| formula | space group | system | functional | remark | result |
|---|---|---|---|---|---|
| amorphous Ga-Zn mixed oxide with a molar Ga-to-Zn ratio of 5:1 | - | Ga atom (bonded to 5 O at 1.79 to 2.28 Å), quenched, defect-free, sample ID 5 | DFT-r2SCAN | such values missed their lab check; a learned potential made the glass | ⁷¹Ga quadrupolar coupling constant C_Q -18.9 MHz; asymmetry parameter of the nuclear quadrupole interaction 0.37 |
| zirconium diboride (ZrB₂) | P6/mmm, #191 | vacancy-mediated Nb diffusion, occupying the Zr lattice site, associated with a missing Zr atom | PBEsol on r2SCAN geometries | the same calculation in r2SCAN missed its lab check; may not be converged with the cell's size | Q at fixed vacancy concentration 6.55 eV |
| wurtzite AlN | P63mc | C on N's site next to Ti on Al's site, charge -1, spin 1/2, about Cs symmetry, nucleus: Ti with 1 C at 1.93 Å and 3 N at 2.02 to 2.10 Å, part of the defect and with the most spin | r2SCAN on HSE06 geometries | - | site spin magnetisation (Voronoi-cell integration) 0.823 electrons |
| polar orthorhombic (Pca21) Hf₀.₅Zr₀.₅O₂ with La on 9.38% of the cation sites and V on 9.38% of the cation sites | - | σ = 0, Hf₁₃Zr₁₃La₃V₃O₆₄ SQS (one configuration), monodomain, direction 1 = longest axis, direction 3 = +P defined from the fluorite structure | DFT-PBEsol | not checked against measurements; the polar phase is strongly distorted | elastic stiffness C44 55 GPa; elastic stiffness C55 23 GPa; elastic stiffness C66 57 GPa |
| amorphous Ga-Zn mixed oxide with a molar Ga-to-Zn ratio of 2:1 | - | Ga atom (bonded to 4 O; 2.62 Å from the defect) at interstitial H (charge -1; as a hydroxyl; nearest metals Ga at 2.5 Å, Ga at 2.5 Å, Ga at 2.6 Å, Ga at 3.0 Å and Ga at 3.1 Å) | LAK on r2SCAN geometries | such values missed their lab check; a learned potential made the glass; metals trap two of the electrons; includes a lasting rearrangement of the glass | ⁷¹Ga quadrupolar coupling constant C_Q 13.3 MHz |
| fifth transition state in the aqueous cleavage of the Hf-O bond of Hf(OH)3-OHf(OH)3 (a cluster model of HfO2) by H3PO4 | - | no further explicit waters, etchant at 1 mol/L, a path on which the metal first binds the new group; at this point: Hf-O breaks | B3LYP-D4/C-PCM | - | hafnium–oxygen separation along the bond to the leaving group 3.108 Å; imaginary frequency magnitude 104 cm-1 |
| diamond cubic Si | Fd-3m | Al on Si's site next to Se on Si's site, in its lowest form at each charge | DFT-r2SCAN | - | relaxation volume in charge state +1 with the Fermi level at the valence band maximum 9.5 Å^3; relaxation volume ΔV_rel of the +1 charge state, Fermi energy at the conduction band edge 6.7 Å^3; ∂E^f/∂ε_biax, (001) plane, tensile ε > 0, q = +1, EF = VBM -73 meV/%; lowest slope of formation energy vs. tensile strain among defect orientations, uniaxial stress along [110], charge +1, Fermi level at the valence band maximum -39 meV/%; formation energy change per unit tensile strain under [110] uniaxial stress, highest value over orientations, q = +1, EF at the valence band maximum -29 meV/% |
| low quartz (silicon dioxide) | - | Al on the Si site adjacent to C on the Si site, μ_tot(q = +1) = 2 μB, μ_tot(q = 0) = 1 μB | r2SCAN + one-dimensional multiphonon theory with HSE06 coupling | from an extrapolated curve; such values missed their lab check badly, and real capture can be far faster | hole trapping cross-section at 300 K, direct multiphonon mechanism, trap charge 0 before capture 2.8e-16 cm² |